{"compound": "monoclinic KNaSi10O21", "space_group": "P2/c", "method": "r2SCAN+rVV10", "heat of formation [eV atom⁻¹]": -2.94}
{"compound": "trigonal CaBAsO5", "space_group": "P31", "method": "DFT (r2SCAN)", "heat of formation [eV atom⁻¹]": -2.37}
{"compound": "rhombohedral ZnAlPSe", "space_group": "R3m", "method": "r2SCAN+rVV10", "heat of formation [eV atom⁻¹]": -0.76}
{"compound": "WMoTe4", "space_group": "Pmmn", "method": "r2SCAN+rVV10", "heat of formation [eV atom⁻¹]": -0.20}
{"compound": "tetragonal Sr2HfGeO6", "space_group": "I4/m", "method": "DFT (r2SCAN)", "heat of formation [eV atom⁻¹]": -3.08}
{"compound": "trigonal Ni14Cu10Ag3", "space_group": "P-3m1", "method": "DFT (r2SCAN)", "heat of formation [eV atom⁻¹]": 0.12}
{"compound": "orthorhombic SrCu2SnSe4", "space_group": "Ama2", "method": "r2SCAN+rVV10", "heat of formation [eV atom⁻¹]": -0.83}
{"compound": "ilmenite-type CuVO3", "space_group": "R-3", "method": "r2SCAN+U", "heat of formation [eV atom⁻¹]": -1.80}